First-principles data

Within PBEsol, TaVCN (space group No. 160) is found to have a mean atomic volume of 10 Å^3/atom.